formula, space group, method, reflectance at 450 nm [%], reflectance at 550 nm [%], reflectance at 633 nm [%], reflectance at 650 nm [%]
Ga₃CoZr₂, "P6₃/mmc, no. 194", r2SCAN, 47, 48, 48, 48
CuMnLaSi₂, "I-4m2, no. 119", r2SCAN, 46, 48, 50, 50
La4Bi2PS, Imma, r2SCAN+rVV10, 36, 33, 31, 31
ordered ZnGa₀.₈Al₀.₂, "Pmmn, no. 59", r2SCAN, 85, 85, 85, 85
Au₂Cu₃Y, "P6/mmm, no. 191", r2SCAN, 47, 56, 61, 63
Cu₃SrS₃, "R-3, no. 148", r2SCAN, 19, 14, 14, 13
GaRh₆Ru, "P4/mmm, no. 123", r2SCAN, 71, 77, 78, 78
InV₂, "I4/mmm, no. 139", r2SCAN, 55, 54, 54, 54
Al₃Zn₄Ca₂, "Cmce, no. 64", r2SCAN, 66, 70, 71, 71
Y₄As₃Te, "Pmmm, no. 47", r2SCAN+rVV10, 35, 33, 30, 30
NpNi2Ge2, I4/mmm, r2SCAN, 39, 42, 46, 47
Ni₂MoSi₃, "Pmc2₁, no. 26", r2SCAN, 43, 46, 47, 47
PtCaAs, "I4₁md, no. 109", r2SCAN, 40, 43, 40, 40
RhNi₂ScB, "P4/mmm, no. 123", r2SCAN, 47, 52, 57, 57
Ga₄Cu₃IrSr₂, "P-4m2, no. 115", r2SCAN, 58, 65, 70, 71
ordered Sr₀.₅Ca₀.₅AuP, "P-3m1, no. 164", r2SCAN, 43, 45, 43, 43
ZnRuSc₂, "P4/mmm, no. 123", r2SCAN, 42, 48, 49, 49
GaIrMg₂Sr, "P4/mmm, no. 123", r2SCAN, 45, 39, 36, 36
CuIr₃La₂As₄, "P-4m2, no. 115", r2SCAN, 40, 36, 40, 41
ZnPt₉Mg₂, "P4/mmm, no. 123", r2SCAN, 65, 66, 63, 64
ZnRu₂Ge, "Fm-3m, no. 225", r2SCAN, 49, 38, 26, 28
UPSe, "P4/nmm, no. 129", r2SCAN, 31, 30, 38, 39
Al₉Rh₂Ca, "P6/mmm, no. 191", r2SCAN, 63, 60, 56, 55
NbAgTe₂, "Cm, no. 8", r2SCAN+rVV10, 41, 39, 39, 40
SnAu₂Sr₂, "Immm, no. 71", r2SCAN, 53, 59, 66, 67
RhPtO₂, "R-3m, no. 166", r2SCAN, 37, 41, 44, 44
Al₄RuY₂Ge₂, "I4/mmm, no. 139", r2SCAN, 42, 43, 46, 48
Zn₇Ag₂Sc₃, "R-3m, no. 166", r2SCAN, 41, 44, 58, 61
Al₄Pr₃Si₆, "P-3m1, no. 164", r2SCAN, 48, 47, 48, 48
In₄Ni₂Sc₃, "P-6, no. 174", r2SCAN, 52, 53, 56, 55
VKS₃, "P2₁/m, no. 11", r2SCAN+rVV10, 32, 32, 29, 29
Ta4Nb5Pd, P4/mmm, r2SCAN, 49, 61, 66, 66